DFT results

Calculations on W2S3Se in P-3m1 (5% unlike-species pairs, P-3m1 ordering) with PBE+D3(BJ) yield an E_form of -0.84 eV per atom.
Calculations on Mo4HgPb in C2/m with PBE (remark: doubtful: it includes the strain energy of another functional's geometry) yield an E_form of 0.47 eV per atom.
Calculations on HfZr3S8 in I-42m with SevenNet-0+D3(BJ) (machine-learned potential) yield an E_form of -1.55 eV per atom.
With PBE, we obtain for PbAuOF in P4/nmm an E_form of -0.79 eV per atom.
With PBE, we obtain for Mn5Au4Cu in Imma an E_form of 0.06 eV per atom.
With PBE, we obtain for Dy2Fe17C3 in R-3m an E_form of -0.09 eV per atom.
With PET-MAD-S 1.6 (machine-learned potential), we obtain for Hg6S2Se3Te in P3m1 an E_form of -0.22 eV per atom.
With PBEsol, we obtain for Li4PbO4 in Cmcm an E_form of -1.67 eV per atom.
With MACE-MPA-0 (machine-learned potential), we obtain for Sr2OS in R-3m an E_form of -2.41 eV per atom.
With PBE, we obtain for Ge2ZrTiO6 in P4mm an E_form of -2.24 eV per atom.
With PBEsol, we obtain for In2B2SbP3 in Fmm2 an E_form of 0.15 eV per atom.
With LDA, we obtain for ZrS2 in P-3m1 an E_form of -1.77 eV per atom. Experimentally, ZrS2 (P-3m1) has a formation enthalpy of -577.4 kJ/mol (hexagonal, 298 K).
With LDA, we obtain for SnGeSeTe in Pmm2 an E_form of -0.17 eV per atom.
With PET-OMat-S (machine-learned potential), we obtain for CuMnV2Te7 in C2 (remark: doubtful: it relaxed to a cell whose proportions differ from the given one's by over 8%) an E_form of -0.04 eV per atom.
Calculations on HfZrW2Re2 in Imm2 with PBE (remark: doubtful: it includes the strain energy of another functional's geometry) yield an E_form of -0.27 eV per atom.
Calculations on SnPbSeTe in R3m with LDA yield an E_form of -0.37 eV per atom.
With PET-OMAD-S (machine-learned potential), we obtain for AgCuAl in C2/m an E_form of -0.09 eV per atom.
With PET-OMAD-S (machine-learned potential), we obtain for YInN2 in Cmmm an E_form of -0.86 eV per atom.
With SevenNet-0 (machine-learned potential), we obtain for PdCo3Ge2Si2 in Pm an E_form of -0.42 eV per atom.
Calculations on WMo3Se3Te5 in P3m1 with MACE-MPA-0 (machine-learned potential) (remark: doubtful: it includes the strain energy of another functional's geometry) yield an E_form of -0.36 eV per atom.
With LAK, we obtain for NaIrSi3 in I4mm (remark: doubtful: it includes the strain energy of another functional's geometry) an E_form of -0.24 eV per atom.
With r²SCAN, we obtain for a freestanding sheet of HfPtZr2Te8 (remark: doubtful: it includes the strain energy of another functional's geometry) an E_form of -0.78 eV per atom.
With revPBE, we obtain for W2Ga2BC in Amm2 (remark: doubtful: it includes the strain energy of another functional's geometry) an E_form of 0.34 eV per atom.
Calculations on CuSiO3 in Imm2 with r²SCAN yield an E_form of -1.87 eV per atom.
Calculations on Nb6PtAl in Pm-3 with PBEsol yield an E_form of -0.33 eV per atom.
Calculations on HfNbTi2Si4 in Pmmm with PBE (remark: doubtful: it includes the strain energy of another functional's geometry) yield an E_form of -0.44 eV per atom.
Calculations on Zn2SSe in P3m1 with r²SCAN yield an E_form of -0.90 eV per atom.
With MACE-MPA-0 (machine-learned potential), we obtain for huntite-type YGa3B4O12 in R32 an E_form of -2.53 eV per atom.
Calculations on LaH2F in P6/mmm with r²SCAN (remark: doubtful: it includes the strain energy of another functional's geometry) yield an E_form of -1.80 eV per atom.
With r²SCAN, we obtain for Sr2PbNbO6 in P4/mmm an E_form of -2.53 eV per atom.
Calculations on IrRhAl2 in P4/mmm with PBEsol yield an E_form of -1.01 eV per atom.
With SCAN, we obtain for Ga3AlAs3Sb in P3m1 an E_form of -0.31 eV per atom.